Simulation summary

We ran DFT (PBEsol) on BaPbRhGe2 (I4mm) and found that its formation energy from the elements is -0.5 eV atom⁻¹.

When tetragonal BaTeSe2 (P4mm) is calculated with DFT (PBEsol), the formation energy from the elements is -1.1 eV atom⁻¹.